Calculations on V_O defect in amorphous InGaZnO₄ with a low density of 5.24 g/cm³ (sample #6, 168 atoms) with DD-PBE0 (remark: a learned potential made the glass; not checked against measurements; corrected for the glass's own relaxation) yield a transition level below conduction band (+2/0, between each charge's most stable site) of 0.64 eV.